Compound & Symmetry & Case & Method & Remark & Result \\
\hline
reaction Rh(acac)(cod)* → Rh(cod)* + acac* on Rh(211) precovered with 5.6 Al per nm² & - & 1.78 nm² cell, acac: acetylacetonate, cod: 1,5-cyclooctadiene & r2SCAN+rVV10//rev-vdW-DF2 & the same calculation in rev-vdW-DF2 missed its lab check on clean surfaces' barriers; it may split as it lands; no saddle was found on the path; the slab's lower magnetic state isn't used; the top lies below the separated reactants or products & energy of the proposed path's top above the adsorbed reactant -0.01 eV \\
O vacancy with 2 added H atoms near the monoclinic HfO$_2$(001)/amorphous SiO$_2$ interface & - & 6.2 Å into the amorphous SiO2 from interface 1 & HSE06 hybrid DFT & one site in one model; its depth differs with its charge; not checked against measurements & binding energy (positive if bound) relative to 2 free H atoms (charge +1 before and after) 4.27 eV \\
AB-type thermal ALD of Co on Co(0001) (A = Co$_2$(CO)$_8$, B = 1,3-cyclohexadiene) & - & doses: 10 Pa for 2 s then 100 Pa for 10 s, with 5 s purges, chd: 1,3-cyclohexadiene & a mean-field microkinetic model on optB88-vdW//rev-vdW-DF2 (worse than guessing on published processes) & this model missed its lab check; the model has no sink for the precursor's carbon, so any that stays limits growth; saturation is unsure, as dense layers rebuild the surface; unlimited, CVD-like growth from an endless supply of gas, with solid C favoured & net Co growth per cycle (100 °C) 89 atoms/nm²; net Co growth per cycle (200 °C) 30000 atoms/nm² \\
CuAl2 & I4/mcm & free-standing 1.12 nm thick (101) film, 18 atomic layers, both faces Al-terminated and cut 0.34 Å above the next Cu layer, with 4.3 F atoms/nm² adsorbed in an ordered layer on the top face & PBEsol on rescaled r2SCAN geometries & this method missed its lab check on elements' work functions & work function (mean of the top and bottom faces) 5.01 eV \\
α-quartz SiO$_2$ & - & Ge-Sn pair (Ge$_\text{Si}$–Sn$_\text{Si}$), charge -1, spin 1/2, about C1 symmetry, nucleus: O with 1 Si at 1.59 Å and 1 Sn at 2.02 Å, 2.02 Å from the atom with the most spin & r2SCAN on HSE06 geometries & a lower, rearranged state exists; in a test radical the isotropic part was over 25% off the all-electron value & isotropic ¹⁷O hyperfine coupling a -123 MHz; axial ¹⁷O hyperfine coupling b (A∥ = a + 2b) -25.0 MHz \\
monoclinic HfO$_2$ & P2$_1$/c & Y-Li pair (Y$_\text{Hf}$–Li$_\text{i}$), charge -1, spin 1/2, about C1 symmetry, nucleus: O with 4 Hf at 2.11 to 2.25 Å, 2.14 Å from the atom with the most spin & HSE06 hybrid DFT & this charge is never the stable one & principal ¹⁷O hyperfine value (smallest in size) 2.48 MHz; principal ¹⁷O hyperfine value (middle in size) 4.13 MHz; principal ¹⁷O hyperfine value (largest in size) -17.7 MHz; core-polarization part of the isotropic ¹⁷O hyperfine coupling 3.94 MHz \\
the first transition state in the aqueous cleavage of the Si-N bond of SiF3-N(SiH3)2 (a cluster model of silicon nitride) by F⁻ & - & no further explicit waters, etchant at 1 mol/L, associative path; at this point: Si-F forms & ωB97M-V/SMD//B3LYP-D4 & - & Si-N Wiberg bond order (bond to the leaving group) 0.80; intrinsic atomic orbital charge on the central Si 2.06 e; intrinsic atomic orbital charge on the leaving N -1.36 e; Si-F Wiberg bond order (forming bond) 0.07 \\
the reaction IrCp(CO)2* → Ir(cyclo[CCHCHCHCH])(CO)2* + H* on Ir(211) precovered with 1.6 (Cp) per nm² & - & 1.82 nm² cell & optB88-vdW//rev-vdW-DF2 & the same calculation in rev-vdW-DF2 missed its lab check on clean surfaces' barriers & activation barrier from the adsorbed reactant 0.60 eV; energy of the transition state relative to the gas-phase reactant -4.00 eV; energy of the transition state less that on the clean surface, both relative to the gas 0.03 eV \\
reactant-side complex (gas-phase protolysis, RhCl(CO)$_2$ + CH$_3$CH$_2$OH → Rh(CH$_3$CH$_2$O)(CO)$_2$ + HCl) & - & singlet & r2SCAN-D4//ωB97X-D3(BJ) & not checked against measurements & enthalpy at 298 K relative to the separated reactants -126.0 kJ/mol \\
transition state for the gas-phase ligand-exchange reaction Rh(C$_2$H$_5$)$_2$Cl + Zn(C$_2$H$_5$)$_2$ → Rh(C$_2$H$_5$)$_3$ + Zn(C$_2$H$_5$)Cl & - & singlet path & ωB97X-D3(BJ) & - & magnitude of the imaginary frequency 60 cm-1; Rh-Zn distance (additional bond between the two reactants) 2.40 Å; Rh-Zn Mayer bond order (additional bond between the two reactants) 0.36; Rh-C distance (additional bond between the two reactants) 2.37 Å; Rh-C Mayer bond order (additional bond between the two reactants) 0.19; Rh-H distance (additional bond between the two reactants) 1.94 Å \\
the reaction TiCpCl3* → Ti(cyclo[CCHCHCHCH])Cl3* + H* on Al-terminated Al3Ti(110) precovered with 17.1 H per nm² & - & 1.4 nm² cell & optB88-vdW//rev-vdW-DF2 & the same calculation in rev-vdW-DF2 missed its lab check on clean surfaces' barriers; the layer rearranges into a higher form than its reference, and a lower one may exist; the surface itself rearranges; the search may have missed a lower arrangement of the layer & activation barrier from the adsorbed reactant 1.23 eV \\
rearranged form of amorphous Al2O3 with F, then modified (O replaced by 2 F: 5.4 per nm²) & - & recoil ejection of AlF from the surface, kick along the outward normal to the group AlF as a whole with ligands that it shared with its neighbours, which has 1 Al-O, 3 Al-F and 1 F-Al bonds to the surface and whose Al lies 2.14 Å below the highest atom, 1.11 nm² cell at 0 K, one trajectory after a recoil of 13.33 eV, the departing fragment being the kicked atoms with any ligands that hung on them, less any that have broken away & r2SCAN molecular dynamics & a learned potential made the glass & magnetic moment within the departing fragment's atomic spheres (at 7.3 fs) 0.00 μB; magnetic moment within the departing fragment's atomic spheres (at 14.97 fs) 0.00 μB; magnetic moment within the departing fragment's atomic spheres (at 24.33 fs) 0.00 μB; magnetic moment within the departing fragment's atomic spheres (at 35.51 fs) 0.00 μB; magnetic moment within the departing fragment's atomic spheres (at 50.03 fs) 0.00 μB; magnetic moment within the departing fragment's atomic spheres (at 70.38 fs) 0.00 μB \\